Simulation summary

CaLa (110) surface [P4/nmm, no. 129], 7.9 Å slab | WC | work function 1.82 eV
RhPt2Cu8 [C2/m], (100) surface, 12.7 Å film | vdW-DF-C09 | work function 5.13 eV
MoReS2Se2 [Pm], sheet, 2 layers | r2SCAN+D3(BJ) | work function 4.38 eV
TiMo2 (110) surface [I4/mmm, no. 139], 11.0 Å slab | DFT-LDA | work function 4.75 eV
CoAgAl2 (100) surface [I-4m2, no. 119], 9.1 Å slab | GGA-PBEsol | work function 4.54 eV
Mo5Al3 [I4/mcm], (001) surface, 11.1 Å film | optB88-vdW | work function 4.24 eV
ScNiC2 (100) surface [P4/nmm, no. 129], 5.0 Å slab | r2SCAN+rVV10 | work function 3.85 eV
Pd8AgZn2, slab model of the (010) surface, about 10 Å thick, orientation given in the ordered crystal's axes, with gold in place of the outermost palladium | vdW-DF-cx | work function 4.98 eV
V8Sn, (101) film, about 12 Å thick ({310} on the underlying cubic axes), with Si for the outermost Sn | HSE | work function 3.54 eV
ZrMoGe (100) surface [Pnma, no. 62], 10.5 Å slab | GGA-PBEsol | work function 3.23 eV
Hf2AlSi2 (100) surface [Immm, no. 71], 7.7 Å slab | r2SCAN+rVV10+SOC | work function 4.41 eV
CaPdGa2Ge [I4mm], (100) surface, 6.2 Å film | r²SCAN | work function 4.01 eV
Sr4SnP [P4/mmm], (101) surface, 17.4 Å film | MS-B86bl | work function 1.82 eV
SrNiCu2 [R-3m], (10-10) surface, 3.6 Å film | r²SCAN | work function 4.06 eV
CuAl2-type FeGe2 (100) surface, 11.6 Å slab | r²SCAN | work function 4.93 eV
TaP (100) surface [I4_1md, no. 109], 8.3 Å slab | r2SCAN+SOC | work function 4.85 eV
antifluorite Mg2C (110) surface, 3.8 Å slab | PBEsol+D3(BJ) | work function 3.66 eV
Ru4Rh3Ni (11-20) surface [P-6m2, no. 187], 6.7 Å slab | r2SCAN+rVV10 | work function 4.47 eV
TaH2, (111) film, about 10 Å thick, with N for the outermost H | GGA-PBEsol | work function 5.15 eV
Pt3Ag5 (110) surface [P4/mmm, no. 123], 9.9 Å slab | BLYP | work function 4.29 eV
MgCu4P2, slab model of the (001) surface, about 9 Å thick, orientation given in the ordered crystal's axes, with calcium in place of the outermost magnesium | HISS | work function 4.50 eV
Pd3Ge (010) surface [Pnma, no. 62], 3.9 Å slab | SG4 | work function 4.40 eV
MgLaSn (100) surface [I4/mmm, no. 139], 9.1 Å slab | GGA-PBEsol | work function 3.41 eV
Lu5Ir2 (001) surface [C2/c, no. 15], 10.4 Å slab | GGA-PBEsol | work function 3.42 eV
Mg2Ag3In [P-3m1], (10-10) surface, 12.2 Å film | HSE (remark: doubtful) | work function 3.69 eV
VSnO4 (110) surface [I4_1md, no. 109], 9.2 Å slab | DFT-LDA | work function 5.76 eV
GaAlP2 [R-3m], (0001) surface, 12.9 Å film | GGA-PBEsol | work function 4.46 eV
Sr3MgIn (010) surface [Cmcm, no. 63], 11.0 Å slab | optPBE-vdW | work function 2.77 eV
Nb2Rh3Zn (110) surface [P4/mmm, no. 123], 8.1 Å slab | DFT-LDA | work function 4.53 eV
CuNb2O6, (100) film, about 11 Å thick (on the ordered crystal's own axes), with Se for the outermost O | GGA-PBEsol | work function 5.38 eV
BaAgF6 (11-20) surface [R-3m, no. 166], 7.5 Å slab | BLYP (remark: doubtful) | work function 7.71 eV
MgNi2P2 (100) surface [I4/mmm, no. 139], 5.7 Å slab | GGA-PBEsol | work function 4.53 eV